Simulation summary

MACE-MPA-0 (machine-learned potential) gives a neutral Te vacancy in Mo2Se3Te in R3m (24-atom cell, from the pure elements) (remark: doubtful: it includes the strain energy of another functional's geometry) a formation energy of 1.53 eV.

DFT (PBEsol) gives an O_N center (site 1 of 5) in trigonal C3 Hf7 N5 Zr1 in P3m1 (5% O substitution) a density of states N(E) averaged over approximately EF ± 0.4 eV of 0.261 states/eV per atom.

r2SCAN meta-GGA predicts that monoclinic Au2 Bi1 In1 Sn1 in C2/m has a lattice constant a of 13.95 Å, a length of lattice vector b of 4.454 Å, a unit-cell parameter c of 10.34 Å, a volumetric mass density of 10.97 g/cm3, a mean nearest-neighbour distance of 2.823 Å and a ∠(a, c) of the conventional cell of 127.9 deg.

DFT-LDA predicts that Br substituting for Cl in Na2H4BO4Cl in P4/nmm (1 in 4) (remark: doubtful: it includes the strain energy of another functional's geometry) has an energy of substitution of 0.48 eV.

MACE-MPA-0 (machine-learned potential) gives tetragonal actinium oxychloride in P4/nmm a formation energy per atom of -3.32 eV atom⁻¹.

rev-vdW-DF2 predicts that a Bi_S center (site 7 of 7) in trigonal S7 Se1 Sn1 W3 in P3m1 (on 1 of 21 sublattice sites) has a density of states N(E) averaged over approximately EF ± 0.4 eV of 0.219 states/eV per atom.

DFT (PBEsol) predicts that orthorhombic Co2 In4 Sc5 in Pbam has a mean atomic volume of 19.0 Å3/atom.

r2SCAN meta-GGA predicts that a (100) slab of tetragonal Cl5 Fr2 O1 Ta1 in I4mm (thickness t = 10.6 Å) has an E_vac − E_VBM of 6.96 eV.

TM predicts that a (10-11) slab of rhombohedral Pd3 S2 in R32 (thickness t = 17.5 Å) has a work function Φ of 4.81 eV.

HISS gives Lu6IrO12 in R-3 a total magnetic moment per atom of 0.16 μB/atom.

DFT (PBEsol) gives hexagonal Ge6 Ni6 V1 in P6/mmm a density of states N(E) averaged over approximately EF ± 0.4 eV of 0.581 states/eV per atom, a spin polarization near the Fermi level of -11.57 %, a G_VRH of 78.75 GPa, a Young's modulus E in the Hill approximation of 204.6 GPa, a second-order elastic constant C11 of 249.0 GPa and a second-order elastic constant C12 of 115.5 GPa.

SevenNet-l3i5 (machine-learned potential) gives orthorhombic As4 Cd1 Cs2 P2 Zn7 in Fmm2 a highest Gamma-point phonon wavenumber of the calculated cell of 215.0 cm⁻¹ and a ΔH_mix relative to CsZn4PAs2 (P4/mmm) and CsCd4PAs2 (P4/mmm) of 6.846 meV per atom.

r2SCAN meta-GGA predicts that a Ta_V center (site 2 of 3) in rhombohedral Ni3 Ru1 Si5 V3 in R3m (on 1 of 9 sublattice sites) has a lattice constant a of 3.830 Å, a unit-cell parameter c of 39.84 Å, an average distance from the impurity site to the 10 nearest atoms of 2.666 Å and a lattice volume change on a per-atom basis of 0.965 %.

HSE06 hybrid DFT gives a (001) slab of tetragonal Nb1 Ta4 in I4/m (thickness t = 9.8 Å) (remark: doubtful: it includes the strain energy of another functional's geometry) an E_surf of 2.55 J/m^2.

HSE06 hybrid DFT predicts that a (110) slab of tetragonal Au4 Ta1 in I4/mmm (thickness t = 4.1 Å) (remark: doubtful) has a density of states N(E) averaged over approximately EF ± 0.2 eV of 0.523 states/eV per atom.

r2SCAN meta-GGA gives a sheet of monoclinic Pt3 S3 Se5 V1 in Cm (2-layer-thick film) a total magnetic moment per atom of 0.08 μB/atom.